DFT results

Task: estimate the PBEsol result for AuAsTe (110) (P21/c, #14) (d_slab = 8.4 Å).
Answer: surface energy 0.49 J/m²

Q: What does BEEF-vdW give for germanium incorporated on the arsenic sublattice (site 2 of 2) in Mo3Cs2As3 (P-6m2, #187) (1/12 substitution) (remark: doubtful: it includes the strain energy of another functional's geometry)?
A: The substitution energy is 1.07 eV.

Task: estimate the PET-OMAD-S (machine-learned potential) result for Pb2GeSe4 (Ama2).
Answer: bulk modulus 29 GPa

Task: estimate the PBEsol result for AlGeO3 (11-20) (P-31m, #162) (d_slab = 7.3 Å).
Answer: electron affinity 5.04 eV

Q: What does r2SCAN give for sodium incorporated on the cadmium sublattice in AlCdAgTe3 (Cm, #8) (1/6 substitution)?
A: The lattice constant a is 15.00 Å, the lattice constant b is 4.377 Å, the lattice constant c is 6.567 Å, the mean distance from the doped site to its 4 nearest neighbours is 2.947 Å and the change in volume per atom is 0.308 %.

Task: estimate the r2SCAN+D3(BJ)-ATM result for aluminum incorporated on the gallium sublattice in GaInO3 II (12.5% Al substitution).
Answer: theoretical widest gap near the Fermi level 2.339 eV and theoretical gap between filled and empty levels 2.339 eV
In experiments on undoped GaInO3 (β-Ga2O3 type, C2/m), the band gap is 3.3 eV (approximate).

Q: What does r2SCAN give for a neutral interstitial carbon atom in Y8Ca (I4/mmm, #139) (27-site supercell)?
A: The largest shift of a host atom is 0.107 Å.

Task: estimate the PBEsol+U result for MnAgO4 (010) (P21/c, #14) (d_slab = 8.3 Å) (remark: doubtful: it includes the strain energy of another functional's geometry).
Answer: surface energy 0.31 J/m²

Q: What does TM give for a neutral S vacancy in La3SeS2 (P-3m1) (24-atom cell)?
A: The density of states within about 0.4 eV of the Fermi level is 0.605 states/eV per atom.

Task: estimate the PBEsol result for Al2Au3 (R-3m, #166).
Answer: volume 16.6 Å³ per atom

Task: estimate the HSE06 result for SnPd2Mn (110) (Fm-3m, #225) (d_slab = 6.7 Å).
Answer: work function 4.49 eV

Task: estimate the HSE06 result for neutral arsenic on the indium site (next to 2 As and 2 Sb) in In5AsSb4 (Cm, #8) (30-atom supercell, referenced to the pure elements) (remark: doubtful: it includes the strain energy of another functional's geometry).
Answer: formation energy 1.65 eV

Q: What does HSE06 give for AlIn3P4 (R-3m, #166)?
A: The density of states within about 0.4 eV of the Fermi level is 0.366 states/eV per atom.

Q: What does r2SCAN give for a neutral Ru vacancy in LaRu2GeP (I4mm) (25-atom cell, from the pure elements)?
A: The formation energy is 1.71 eV.

Q: What does PBEsol give for a film with its surfaces parallel to the (010) planes of Pd5Fe (ca. 11 Å thick, outermost palladium exchanged for nickel)?
A: The spin polarisation near the Fermi level is -61.30 % and the largest spin moment on one atom is 3.089 μB.

Q: What does HSE06+D3 give for a two-dimensional (2D) nanosheet of GaIn5TeSe5 (Cm, #8) (N = 2 layers)?
A: The mean distance to the nearest neighbour is 2.612 Å, the height between the outermost atoms is 14.22 Å and the mean spacing of the layers is 8.655 Å.